DFT results

[HSE12s] MgLa2Y intermetallic [P4mm]: near-Fermi-level density of states (DOS, window half-width ≈ 0.4 eV) = 1.153 states/eV per atom
[HSE] ZrMnGa5 intermetallic [P4/mmm], neutral Zr on the Ga site (ZrGa) (11-fold site), 28-atom host supercell: near-Fermi-level density of states (DOS, window half-width ≈ 0.4 eV) = 0.310 states/eV per atom, spin polarization near E_F = -6.81 %, total spin moment per cell = 10.03 μ_B, maximum site-projected spin moment = 3.429 μ_B
[r²SCAN+D3(BJ)-ATM] Sr3PtSn3 intermetallic [P-1], Al substitutional on Sn (AlSn) (next to 1 Pt and 1 Sn), substitution level 1/12: near-Fermi-level density of states (DOS, window half-width ≈ 0.4 eV) = 0.429 states/eV per atom
[HSEsol] zirconium nickel phosphide ZrNi4P2 [P42/mnm], neutral Ni vacancy (VNi), 28-atom host supercell: near-Fermi-level density of states (DOS, window half-width ≈ 0.4 eV) = 0.495 states/eV per atom
[r²SCAN-L] Sc3Pd2 intermetallic [R-3], W substitutional on Sc (WSc) (10-fold site), substitution level 1/18: near-Fermi-level density of states (DOS, window half-width ≈ 0.4 eV) = 1.037 states/eV per atom
[r²SCAN+rVV10] TaPd2 [Immm], Mn substituting for Pd, 1 in 18: near-Fermi-level density of states (DOS, window half-width ≈ 0.4 eV) = 0.575 states/eV per atom, spin polarization near E_F = -5.18 %, total spin moment per cell = 3.863 μ_B, maximum site-projected spin moment = 3.882 μ_B
[LDA] PdPS [P213]: near-Fermi-level density of states (DOS, window half-width ≈ 0.4 eV) = 0.433 states/eV per atom
[vdW-DF2] niobium vanadium nitride Nb4VN5 [P-6m2], neutral vanadium vacancy (Vac_V), 40-atom host supercell: near-Fermi-level density of states (DOS, window half-width ≈ 0.4 eV) = 0.296 states/eV per atom, spin polarization near E_F = 17.75 %, total spin moment per cell = 1.484 μ_B, maximum site-projected spin moment = 0.453 μ_B
[HSE] ScPtAu intermetallic [I4mm], neutral Au on the Sc site (AuSc), 27-atom host supercell: near-Fermi-level density of states (DOS, window half-width ≈ 0.4 eV) = 0.374 states/eV per atom
[GGA-PBEsol] FeGa intermetallic [R-3m], Bi substitutional on Fe (BiFe) (site 1 of 3), substitution level 1/13: near-Fermi-level density of states (DOS, window half-width ≈ 0.4 eV) = 0.713 states/eV per atom, spin polarization near E_F = -47.03 %, total spin moment per cell = 23.21 μ_B, maximum site-projected spin moment = 2.054 μ_B
[GGA-PBEsol] CrIr2Zn intermetallic [P4/mmm], neutral Zn on the Cr site (ZnCr), 32-atom host supercell: near-Fermi-level density of states (DOS, window half-width ≈ 0.4 eV) = 0.724 states/eV per atom
[r²SCAN] Pd4Ca4As3P [Fmm2]: near-Fermi-level density of states (DOS, window half-width ≈ 0.4 eV) = 0.432 states/eV per atom, ΔE_mix vs. P-6m2 CaPdAs and P-6m2 CaPdP = 0.477 meV atom⁻¹